Simulation summary

According to scalar-relativistic CCSD(T), an isolated neutral F–Pt atom pair (head-on impact, CM-frame energies, lowest electronic state obtained) (remark: not checked against measurements) has a distance of closest approach at 1000 eV of 0.507 Å and a distance of closest approach at 3000 eV of 0.3453 Å.

At the PBE0-D3(BJ)/SMD//B3LYP-D4 level, the aqueous oxidation of the Si-Ge bond of SiHF2-GeH3 (a cluster model of SiGe) by H2O2 (3 further explicit waters, etchant at 1 mol/L, multistep oxidation) (remark: this method missed its lab check; the change with temperature is unreliable; ωB97M-V's barriers for Ge and SiGe are far above those from measured etch rates) shows a log10 of the per-bond transition state theory rate in s⁻¹ at 80 °C in 1 M etchant of 4.3.

According to HSE06 on r2SCAN geometries, an O atom (bonded to 1 Ga and 2 Zn; 2.65 Å from the defect) at an O vacancy holding two H (charge +2; as one H on metal and a hydroxyl; the missing O was bonded to 1 In and 3 Zn; nearest metals Zn at 1.9 Å, In at 1.9 Å, Zn at 2.0 Å, Zn at 3.1 Å and Zn at 3.2 Å) in underdense amorphous InGaZnO₄ of density 4.75 g/cm³ (remark: such values missed their lab check; a learned potential made the glass) has a ¹⁷O quadrupole coupling C_Q (eQV_zz/h) of 5.14 MHz.

At the r2SCAN+rVV10 level, the reaction MoCl5 → MoCl4* + Cl* at a full inhibitor layer of acetic acid (bound by AcOH → C2H3O2* + H*; 3.2 per nm²) on bare TiSi₂ (C54) (001) (1.57 nm² supercell) (remark: not checked against measurements; an unconfirmed saddle; the slab has a lower form) shows a transition-state energy relative to the separated reactants of -1.57 eV, an activation barrier relative to the adsorbed state of 0.24 eV and a change in transition-state energy due to the inhibitor (inhibited − uninhibited, most favorable site on each) of 5.68 eV.

At the PBEsol ΔSCF on r2SCAN+rVV10 geometries level, an N atom (bonded to 2 C and Ta; N-C 1.45 to 1.46 Å, N-Ta 1.98 Å) of intact adsorbed Ta(NMe2)5 on clean Si-Co-Si trilayer-terminated CoSi₂(111) (adsorbed at an areal density of 0.91/nm²) (remark: its lab check passed, but had no case like this; at best metastable, as a reacted form is lower; the hole is probably overscreened in this small cell; a charge-transfer final state, so the main line may lie higher) shows a N 1s binding energy (referenced to the Fermi level, calibrated to one measured line) of 399.29 eV.

At the optB88-vdW//rev-vdW-DF2 level, the reaction Al(C₂H₅)₂* + IrCl(CO)₃* → Al(C₂H₅)₂Cl* + Ir(CO)₃* on the Al/Ir-terminated IrAl(110) surface (remark: the same calculation in rev-vdW-DF2 missed its lab check; only an estimate, as no saddle converged; the top lies below the separated reactants or products) shows an activation energy relative to the separately adsorbed reactants of -0.08 eV.

At the RPBE level, lattice diffusion of Cl in Mo (remark: the same calculation in r2SCAN missed its lab check) shows a migration barrier of the Cl interstitial or interstitialcy of 0.08 eV.

At the RPBE//r2SCAN+rVV10 level, the reaction MeSH → CH3S* + H* (by C-H scission; MeSH = methanethiol) on bare Ru(0001) (1.01 nm² cell) (remark: r2SCAN+rVV10 missed its lab check on barriers) shows an activation barrier relative to the adsorbed state of 0.82 eV and a transition-state energy relative to the separated reactants of 0.11 eV.

According to optB88-vdW//rev-vdW-DF2, the elementary step C₂H₅* + * → C₂H₄* + H* on Ir(211) (remark: not checked against measurements) has a ΔrE for separately adsorbed species of -0.67 eV.

According to r2SCAN + defect scattering theory, Si(W) in Si₃W₅ in #140 (Wyckoff position 4b (W)) (remark: not checked against measurements; spin-orbit coupling would change it) has a Tr(Δρ0)/(3c) (c → 0) of 31.6 μΩ cm per at.%, a Δρ0,a/c in the dilute limit of 27.9 μΩ cm per at.% and a residual resistivity increase per at.% of defects along [001], dilute limit of 39.0 μΩ cm per at.%.

According to HISS, the Hᵢ-Hᵢ complex in monoclinic HfO₂ (total magnetic moment 1 μB for q = -1 and 0 μB for q = -2, metastable configuration at q = -2) (remark: one charge is never the lowest (negative U); the pair isn't bound at some charges) has a ΔQ in the one-dimensional configuration coordinate diagram (-1/-2) of 4.67 amu^½ Å and a largest atom displacement on changing charge state, -1/-2 of 0.94 Å.

According to LAK ΔSCF on r2SCAN geometries, an O atom (neighbours In at 2.07 Å (which has 4 O), In at 2.13 Å (4 O), In at 2.26 Å (5 O), In at 2.29 Å (5 O); 3.95 Å from the defect) at an O vacancy (charge +2; the missing O was bonded to 4 In; nearest metals In at 2.2 Å, In at 2.3 Å, In at 2.3 Å, In at 2.7 Å and In at 3.6 Å) in a-In₂O₃ (remark: not checked against measurements; a learned potential made the glass; includes a lasting rearrangement of the glass; without the cell's charged background, about 0.2 eV higher per unit of positive charge) has an O 1s XPS binding energy shift vs. the mean over O atoms in the defect-free film of 1.08 eV.

At the PBEsol + Boltzmann transport with electron-phonon scattering level, fluorite-type NiSi₂ (remark: the same calculation in r2SCAN missed its lab check) shows a phonon contribution to the electrical resistivity at 295 K of 10.9 μΩ cm and a carrier mean free path of the electrons at 295 K, as the ρλ product over the electron-phonon resistivity of 11.8 nm.

At the optB88-vdW//r2SCAN+rVV10 level, the reaction Hf(MeCp)2Me(OMe) → Hf(MeCp)2(OMe)* + Me* (Hf(MeCp)2Me(OMe) = methoxo(methyl)bis(methylcyclopentadienyl)hafnium) at a full inhibitor layer of ethanol (bound by EtOH → C2H5O* + ½ H2; 6.7 per nm²), less one molecule per cell, on bare W(110) (1.48 nm² cell) (remark: not checked against measurements; a product has no bond to the surface, and might desorb; the reference layer relaxed to a lower form) shows an adsorbed-product state energy with respect to the isolated reactants of 0.23 eV.

At the r2SCAN+rVV10 level, the reaction Si-N + HCl → Si-Cl + H-N of one molecule with one Si-N bond in Si₃N₄ (amorphous) (at one 1.65 Å bond picked for a low transition state, with the attacked Si bonded to 4 N, and the leaving N to 3 Si at angles of 118° and 132° to the bond, before the molecule comes) (remark: a learned potential made the glass) shows a QTAIM charge of the attacked Si center of 3.07 e and a q_Bader(leaving N) of -2.32 e.

At the rev-vdW-DF2 level, the surface reaction CH₃CH_ads → CH₃_ads + CH_ads at the N/Ti-terminated (100) surface of TiN (remark: not checked against measurements) shows a ΔrE for separately adsorbed species of 0.65 eV.